{"formula": "substitutional chlorine impurity (Cl_O) in amorphous In-Ga-Zn-O of composition In:Ga:Zn = 1:4:1", "xc": "DD-PBE0", "remark": "a learned potential made the glass; not checked against measurements; the sites that gave a value needn't be typical; some of the neutral vacancies are shallow in r2SCAN, and may ionise in a larger cell", "standard deviation over sites of the Fermi level, counted upwards from the conduction band minimum, at which the ion takes two electrons and parts into a neutral O vacancy and a distant ion (charge +1) [eV]": 0.24}
{"formula": "H-covered Si(001)-(2×1) with rebonded SB step edges, apart from the reacting sites", "case": "reaction Cl* + H* → HCl(g) (recombinative desorption) at two neighbouring rebonded atoms at a step's foot (Si-Cl and Ge-H), cell cross-section 4.73 nm² parallel to the surface", "xc": "r²SCAN+rVV10", "ZPE(separated products) − ZPE(initial state) [eV]": -0.07}
{"formula": "SiH4* dissociation into SiH3* and H* on the Si-terminated (112) surface of tetragonal WSi2 with 14.5 preadsorbed O atoms per nm²", "case": "1.24 nm² of surface per periodic cell", "xc": "rev-vdW-DF2", "remark": "this method missed its lab check on clean surfaces' barriers; the layer has a lower arrangement that the search missed; the barrier may be too high, as the path starts above the reactants' lowest state; the surface itself rearranges; the layer rearranges into a higher form than its reference, and a lower one may exist; may include a further rebuilding of the surface", "ETS − E(gas-phase reactant) [eV]": 1.82}
{"formula": "amorphous mixed oxide of indium, gallium and zinc in the atomic proportions 3:1:1", "case": "O atom (bonded to 3 In and 1 Zn; 3.71 Å from the defect) at interstitial H (charge +1; as a hydroxyl; nearest metals In at 2.6 Å, Ga at 2.7 Å, In at 2.7 Å, In at 2.9 Å and In at 3.0 Å)", "xc": "HSE06 on r²SCAN geometries", "remark": "such values missed their lab check; a learned potential made the glass; the sign means little, as η is near 1", "C_Q(¹⁷O) [MHz]": -2.31}
{"formula": "monoclinic ZrO2", "case": "Ta atom occupying a Zr lattice site, charge 0, spin 1/2, about C1 symmetry, nucleus: O with 1 Ta at 2.01 Å and 2 Zr at 2.10 to 2.16 Å, 2.01 Å from the atom with the most spin", "xc": "hybrid DFT (HSE06)", "principal component of A(¹⁷O) with the smallest absolute value [MHz]": -0.82, "principal component of A(¹⁷O) with the second-largest magnitude [MHz]": 6.07, "largest-magnitude principal value of the ¹⁷O hyperfine tensor [MHz]": 8.52, "core correction A1c to the ¹⁷O Fermi-contact hyperfine coupling [MHz]": -0.18}
{"formula": "hydrogen interstitial defect in a-In-W-O, In/W = 5/1", "case": "model 6 (165 atoms/cell), Fermi level at EC, reservoir ½H2", "xc": "DD-PBE0", "remark": "a learned potential made the glass; not checked against measurements", "minimum formation energy among the sites for charge +1 [eV]": -0.69, "minimum E_form over sites (q = -1, non-hydride structures omitted at q = -1) [eV]": 0.06}
{"formula": "α-cristobalite SiO2(101) with a single-silanol density of 4.9 nm⁻²", "case": "band of the Si-O stretch of OH bonded to Si (the higher in wavenumber of 2 such; one mode per cell) at the reacting site after the step O-Ru(EtCp)* + N2H4 → O-Ru(NHNH2)* + EtCpH (earlier: Ru(EtCp)(dmpd) binds at O-H and loses dmpd as Hdmpd; dmpd = 2,4-dimethylpentadienyl), cell covering 1.6 square nanometres", "xc": "rev-vdW-DF2", "remark": "not checked against measurements; the product may have lower forms", "infrared band strength per cell for out-of-plane polarisation [km/mol]": 27}
{"formula": "one HF molecule on free-standing monolayer h-BN with a pyrene-shaped 16-atom pore (four fused rings) whose 10 edge atoms are each terminated by one H", "case": "at the top of the barrier to passing through, sides of the relaxed defect inequivalent, one called upper", "xc": "r²SCAN+rVV10", "minimum distance between H of the molecule and N of the sheet [Å]": 2.60, "minimum distance between F of the molecule and N of the sheet [Å]": 3.12, "r_FH of the molecule [Å]": 0.935, "mean in-plane outward displacement of the nearest H atoms from the guest (pore widening) [Å]": 0.03, "mean in-plane outward displacement of the nearest N atoms from the guest (pore widening) [Å]": 0.02, "maximum atomic displacement in the sheet [Å]": 0.78}
{"formula": "zincblende GaAs", "case": "As–H defect pair (As_Ga–H_i), charge 0, spin 1/2, about C3v symmetry, nucleus: Ga with 4 As at 2.44 to 2.45 Å, 2.45 Å from the atom with the most spin, mean of 6 alike", "xc": "r²SCAN on HSE06 geometries", "remark": "this charge is never the stable one; rough, as it's sensitive to the k-mesh; the isotropic part lacks core polarization; in a test radical the isotropic part was over 25% off the all-electron value", "isotropic hf interaction constant a of ⁶⁹Ga [MHz]": -11.5, "⁶⁹Ga anisotropic hyperfine parameter b (A∥ = a + 2b) [MHz]": 0.55}
{"formula": "O vacancy with added NH near the interface of amorphous La2O3 on amorphous SiO2", "case": "1.8 Å into the a-La2O3 from interface 1", "xc": "hybrid DFT (HSE06)", "remark": "one site in one model; a metastable level; the passivant doesn't stay bonded at the defect; includes a wider rearrangement of the stack; an unsure charge correction; this method missed its lab check", "defect level (+6/+5) above EV of a-La2O3 [eV]": 2.15, "defect level (+5/+4) above EV of a-La2O3 [eV]": 1.81, "defect level (+4/+3) above EV of a-La2O3 [eV]": 2.38, "defect level (+3/+2) above EV of a-La2O3 [eV]": 2.41, "defect level (+2/+1) above EV of a-La2O3 [eV]": 3.22}
{"formula": "AlOF (amorphous)", "case": "ligand transfer F* + Ga(NMe2)3 → NMe2* + GaF(NMe2)2, which hands NMe2 to a top Al atom (originally bonded to 4 F and 2 O), simulation cell with a 1.39 nm² cross-section parallel to the surface", "xc": "RPBE//r²SCAN+rVV10", "remark": "r2SCAN+rVV10 missed its lab check on barriers; a higher saddle may lie on the way; a lower path may exist; one site of one small amorphous model; the barrier may be largely the molecule's release from another site; the starting site has a lower form", "energy barrier from the adsorbed state [eV]": 3.09, "saddle-point energy relative to the separated reactants [eV]": 1.90, "reverse activation barrier relative to the adsorbed products [eV]": 2.14, "largest cumulative energy rise from any state to a later one on the reaction and desorption pathway [eV]": 3.09}
{"formula": "IrO2", "sg": "P42/mnm, tetragonal", "case": "vacancy-mediated Ga diffusion, at an Ir lattice site with a paired Ir vacancy, rich limits bounded by the pure elements or by spontaneously forming vacancies, no competing compounds included", "xc": "optB86b-vdW on r²SCAN geometries", "remark": "the same calculation in r2SCAN missed its lab check; diffusion in real samples may be far faster", "diffusion activation energy at the equilibrium vacancy concentration under Ir-rich conditions [eV]": 7.70, "diffusion activation energy at the equilibrium vacancy concentration under O-rich conditions [eV]": 4.86}
{"formula": "RhSi", "sg": "Pnma, orthorhombic", "case": "one I atom captured by the Si monovacancy, I with 6 Rh and 4 Si neighbors", "xc": "DFT (r2SCAN)", "shortest I-Rh interatomic distance [Å]": 2.55, "shortest I-Si interatomic distance [Å]": 2.88, "I–vacancy distance (vacancy on the nearest ideal Si site) [Å]": 0.13}
{"formula": "bare C54-TiSi2(001)", "case": "C atom (in C3H9Si; bonded to 3 H and Si, and to Ti of the surface) of reacted SiMe3F (split into C3H9Si (on Si and Ti) and F (on Ti)), coverage 0.64 per nm²", "xc": "r²SCAN ΔSCF on r²SCAN+rVV10 geometries", "remark": "its lab check passed, but had no case like this; the thin slab distorts; the surface is metastable, as it has a lower form; other products may be lower", "C 1s binding energy (referenced to the Fermi level, calibrated to one measured line) [eV]": 284.59}
{"formula": "reactant complex of the gas-phase abstraction Al(CH3CH(CH3)O)(CH3)2 + NH2 → Al(CH3C(CH3)O)(CH3)2 + NH3", "case": "spin doublet", "xc": "r²SCAN-D4//ωB97X-D3(BJ)", "remark": "not checked against measurements", "298 K enthalpy referenced to the isolated reactants [kJ mol⁻¹]": -131.8}
{"formula": "pyridine adsorbed on bare amorphous HfO2", "case": "non-dissociative adsorption, θ = 0.84 nm⁻²", "xc": "r²SCAN+rVV10", "remark": "not checked against measurements; one small patch, and a learned potential made the glass", "E_slab+ads − E_slab − E_ads,free [eV]": -1.91}
{"formula": "AlN (space group P63mc) doped with 1.3×10²¹ cm⁻³ Sb (2.78% of the N sublattice)", "case": "neutral dopants in a periodic supercell, undoped r2SCAN lattice parameters", "xc": "DFT (r2SCAN)", "remark": "not checked against measurements", "average linear lattice strain if the cell were allowed to relax [%]": 1.116, "Δc/c upon cell relaxation [%]": 1.032, "relative change in lattice parameter perpendicular to c at zero stress [%]": 1.158, "linear lattice strain per unit dopant concentration [Å^3]": 8.36, "calculated energy gap change attributable purely to doping-induced lattice strain [eV]": -0.313}
{"formula": "a-GaZnO (Ga:Zn = 5:1)", "case": "Ga atom (bonded to 5 O at 1.85 to 2.22 Å), undefected host, quenched structure no. 5", "xc": "r²SCAN with semicore states", "remark": "such values missed their lab check; a learned potential made the glass", "⁷¹Ga QCC (C_Q) [MHz]": 24.2}
{"formula": "amorphous In-Ga-Zn oxide (In:Ga:Zn = 5:1:3)", "case": "96 O atoms, defect-free, quenched sample 5", "xc": "LAK on r²SCAN geometries", "remark": "such values missed their lab check; a learned potential made the glass", "all-site mean magnitude of C_Q (e²qQ/h) for ¹⁷O [MHz]": 2.79, "mean abs(C_Q) of ¹⁷O (29 sites, O–metal CN = 3) [MHz]": 4.08, "mean abs(C_Q) of ¹⁷O (66 sites, O–metal CN = 4) [MHz]": 2.23}
{"formula": "subsurface interstitial N under the W(100) surface", "case": "1.2 N atoms/nm², most stable site 2.15 to 4.3 Å deep", "xc": "RPBE on rescaled rev-vdW-DF2 geometries", "remark": "the same calculation in rev-vdW-DF2 missed its lab check on pure metals", "energy change on absorbing one nitrogen atom from NH3 gas, leaving 3/2 H2 in the gas phase (negative if energy is released) [eV]": 2.27, "energy relative to adsorbed N [eV]": 3.09}
{"formula": "substitutional N on an O site near the amorphous HfO2/amorphous SiO2 interface", "case": "d = 0.7 Å from interface 1 into a-HfO2, first shell 1 Hf / 1 Si", "xc": "TASK", "remark": "one site in one model; not converged with the cell's size; the same calculation in HSE06 missed its lab check", "effective electron correlation energy, U_eff, of the defect in charge state +2 [eV]": 1.22, "effective electron correlation energy, U_eff, of the defect in charge state +1 [eV]": 0.63}
{"formula": "Si(111), with one H on each top Si atom", "case": "etch step (*Si)SiBr3 + Br(g) → *Si• + SiBr4(g) (Br• breaking the last Si-Si back bond; once the site has reacted with 2 HBr), 1.15 nm² cell", "xc": "rev-vdW-DF2//r²SCAN+rVV10", "remark": "not checked against measurements; its electronic state is in doubt; without the halogen atom's spin-orbit coupling", "energy of reaction between the separated reactants and the separated products [eV]": -2.01}
{"formula": "4H-SiC", "sg": "P63mc, hexagonal", "case": "Be atom occupying a Si lattice site, 4H polytype, charge 0, spin 1, on the hexagonal site of Si, about Cs symmetry, nucleus: Si with 4 C at 1.87 to 1.89 Å, 1.87 Å from the atom with the most spin, mean of 2 alike", "xc": "hybrid DFT (HSE06)", "net spin within the atom's Voronoi cell [electrons]": 0.001, "atomic s spin population ρs (PAW sphere) [electrons]": -0.003, "net p-electron spin within the atom's projector augmented-wave sphere [electrons]": -0.006, "d-projected spin magnetization within the atom's PAW sphere [electrons]": 0.007}
{"formula": "wurtzite GaN", "sg": "P63mc", "case": "B on Ga's site next to interstitial F, charge 0, spin 1/2, about Cs symmetry", "xc": "DD-PBE0 on HSE06 geometries", "net spin magnetization summed over all B sites [electrons]": 0.01, "net spin magnetization summed over all F sites [electrons]": 0.06, "net spin magnetization summed over all Ga sites [electrons]": 0.01, "net spin magnetization summed over all N sites [electrons]": 0.91}
{"formula": "uncovered (111) face of aluminum", "case": "gain peak (mostly the umbrella of CH3 bonded to C) in the infrared difference spectrum (after less before, reacting groups only, field normal to the surface, 20 cm-1 line width) of the step Ru(dmbd)(CO)3 → Ru(dmbd)(CO)2* + CO* (dmbd = 2,3-dimethylbutadiene), cell covering 1.1 square nanometres", "xc": "r²SCAN+rVV10", "remark": "not checked against measurements; the product may have lower forms", "height-matched single-line IR intensity gained per simulation cell [km/mol]": 1.8}
{"formula": "unfunctionalized RuAl(110)", "case": "ordered monolayer of the alcohol C8H18O (R-OH → RO* + ½ H2, R = octyl), 5.32 molecules per square nanometre, with 2 in the computational cell", "xc": "optB88-vdW on rev-vdW-DF2 geometries", "remark": "not checked against measurements; r2SCAN+rVV10's magnetism here may be an artefact; noisy by about 0.05 eV", "bare-surface work function Φ0 [eV]": 4.91}
{"formula": "a-InGaO (In:Ga = 2:1)", "case": "O atom (bonded to 3 In and 1 Ga; 3.12 Å from the defect) at interstitial H (charge +1; as a hydroxyl; nearest metals In at 2.5 Å, In at 2.6 Å, Ga at 2.6 Å, In at 3.0 Å and In at 3.3 Å)", "xc": "LAK on r²SCAN geometries", "remark": "such values missed their lab check; a learned potential made the glass", "C_Q(¹⁷O) [MHz]": -1.77}
{"formula": "gas-phase ion-pair formation e⁻ + TiH(vinyl)3 → Ti(vinyl)3⁺ + H⁻ + e⁻", "xc": "ωB97M-V//ωB97X-D3(BJ)", "remark": "not checked against measurements", "thermochemical reaction threshold ΔE(0 K) [eV]": 7.83}
{"formula": "monoclinic Ga2O3", "case": "Ce atom occupying a Ga lattice site, q = +1 defects on Ga(oct) sites at 1E20/cm³, excl. free-carrier scattering", "xc": "HSE06 (partly with r²SCAN force constants) + T-matrix and Boltzmann transport", "remark": "the same calculation in r2SCAN missed its lab check on dopants that give free carriers; the defect's scattering is probably a little low; the longest shear waves are probably too slow", "⟨τph-def⁻¹⟩ at 1 THz (IFC perturbation only) [ns⁻¹]": 0.48}
{"formula": "TiN(100), N→O substituted (8.4 nm⁻²), from the bare surface", "case": "recoil ejection of TiO3 from the surface, collective outward surface-normal recoil of 23.21 eV on TiO3 with its co-shared ligands, 2 Ti-N and 12 O-Ti substrate bonds, Ti 0.36 Å below the highest atom, 0.71 nm² cell, 0 K, one trajectory, ejecta = kicked atoms and ligands that came along, less those that separated", "xc": "r²SCAN molecular dynamics", "maximum restoring force on the departing fragment [eV/Å]": 7.97, "height of the departing fragment above its starting position at the greatest restoring force [Å]": 1.76}
{"formula": "atomic Cl adsorbed on Ru/Si-terminated CsCl-type RuSi(110) precovered with 7.2 Cl per nm²", "case": "0.97 nm² of surface per periodic cell", "xc": "r²SCAN+rVV10//rev-vdW-DF2", "remark": "the same calculation in rev-vdW-DF2 missed its lab check on clean surfaces", "chemisorption or physisorption energy (negative if bound) [eV]": -2.73, "adsorption energy difference from the bare surface (positive if weaker) [eV]": 0.33}
{"formula": "a 6-atom In cluster on bare RuO2(110)", "case": "unreacted with the surface", "xc": "DFT-PBEsol", "remark": "the same calculation in r2SCAN+rVV10 missed its lab check; a larger cell may hold a lower, longer shape; the slab's magnetism may be an artefact", "flat-lying to heaped or upright conversion energy [eV]": 0.35}